HSE06+D3(BJ) run on PtSTe (C2/m, No. 12), neutral antisite Pt on the S sublattice, 36-atom supercell, referenced to the pure elements (remark: doubtful: it includes the strain energy of another functional's geometry) finished: formation energy E_f = 0.9 eV
N12 run on Ca2ZnCu11Ge4 (I4/mmm, No. 139) (remark: doubtful: it includes the strain energy of another functional's geometry) finished: CaCu6Ge2–CaZn6Ge2 mixing energy (P4/mmm endmembers as reference) = -26.45 meV per atom
HSE12s run on Sc7Co2S2 (010) (Imm2, No. 44), film thickness 6.8 Å finished: near-Fermi-level density of states (DOS, window half-width ≈ 0.2 eV) = 0.867 states/eV per atom
r2SCAN run on Au2CuSn (R3m), Zn substituting for Au (11-fold site), 3.85% Zn finished: lattice parameter along the a axis = 4.322 Å, lattice parameter c = 13.99 Å, average bond length at the dopant site (11 nearest neighbors) = 2.880 Å, relative variation of the volume per atom = -0.303 %
r2SCAN run on IrRh2Ni2Al5 (110) (P4/mmm, No. 123), film thickness 6.2 Å finished: WF = 4.9 eV
MS-PBEl run on Mg3Si2 (100) (P43212, No. 96), film thickness 7.8 Å (remark: doubtful: it includes the strain energy of another functional's geometry) finished: specific surface energy = 0.7 J/m²
PBEsol run on RhCuAl2 (Fm-3m, No. 225), Sn atom occupying an Al lattice site, substituted fraction x = 1/16 finished: near-Fermi-level density of states (DOS, window half-width ≈ 0.4 eV) = 0.370 states/eV per atom
PBEsol run on YbVO3 (Pnma), (001) surface, 5.2 Å film finished: near-Fermi-level density of states (DOS, window half-width ≈ 0.2 eV) = 0.913 states/eV per atom, spin polarization P close to the Fermi level = 94.81 %
MS-B86bl run on YAlSi2 (P-3m1, No. 164), neutral vacant Y site, periodic cell with 32 atoms (remark: doubtful) finished: near-Fermi-level density of states (DOS, window half-width ≈ 0.4 eV) = 0.234 states/eV per atom
HSE06 run on CrAu8Ag2 (010) (P-1, No. 2), film thickness 9.8 Å (remark: not the ground state) finished: total magnetic moment per atom = 0.4 μB/atom
PBEsol run on Ni3AuInBi (P3m1, No. 156) finished: ΔHf = 0.0 eV/atom
PBEsol run on Nb7Mn6 (10-11) (R-3m, No. 166), film thickness 4.2 Å finished: calculated electronic band gap = 0.0 eV
PBEsol+D3(BJ) run on AlP (001) (P42/mnm, No. 136), film thickness 11.7 Å finished: E_vac − E_CBM = 4.0 eV
PBEsol+DMFT run on VWMoGe6 (100) (Fmm2, No. 42), film thickness 7.0 Å finished: largest persistent d-electron local moment in the paramagnet = 1.879 Bohr magnetons, instantaneous d-shell moment (maximum over sites) = 2.581 Bohr magnetons
PBEsol run on MgHgS2 (R-3m) finished: directionally averaged hole effective mass (harmonic mean) = 0.965 m₀, elastic stiffness c11 = 54.40 GPa, elastic stiffness c12 = 27.01 GPa, elastic stiffness c13 = 33.40 GPa, elastic stiffness c33 = 197.0 GPa
r²SCAN+rVV10 run on Ti5O2 (C2/c), (001) surface, 8.0 Å film (remark: doubtful: it includes the strain energy of another functional's geometry) finished: specific surface energy = 2.5 J/m²
LDA run on Pb2GeBr6 (P-31m, No. 162), Sb atom occupying a Pb lattice site, substituted fraction x = 1/6 (remark: doubtful: the cell's symmetry or starting geometry may have kept it from a lower structure) finished: net spin magnetisation per cell = 0.499 Bohr magnetons, largest atomic spin magnetic moment = 0.132 Bohr magnetons
LDA run on Cd2Zn8Se7STe2 (C2, No. 5) (remark: doubtful: it includes the strain energy of another functional's geometry) finished: CdZn4Se4Te–CdZn4S4Te mixing energy (Imm2 endmembers as reference) = 1.692 meV per atom
r2SCAN run on LuAlSi (110) (Cmcm, No. 63), film thickness 14.7 Å finished: WF = 4.2 eV
r²SCAN+rVV10 run on FeNi6Ga (P4/mmm, No. 123), neutral vacant Ga site, 32-atom supercell, referenced to the pure elements finished: formation energy E_f = 3.0 eV
LDA run on ZrMoSi (Fmmm) finished: near-Fermi-level density of states (DOS, window half-width ≈ 0.4 eV) = 0.606 states/eV per atom
EV93 run on RbZnI3 (001) (C2/m, No. 12), film thickness 11.7 Å finished: E_vac − E_CBM = 2.0 eV
LDA run on Nb2IrCo3 (10-10) (P63/mmc, No. 194), film thickness 4.1 Å finished: near-Fermi-level density of states (DOS, window half-width ≈ 0.2 eV) = 1.535 states/eV per atom
r2SCAN run on Pd5AuIn6 (P2/m), neutral Pd vacancy (site 2 of 3), 24-atom cell, from the pure elements finished: formation energy E_f = 0.9 eV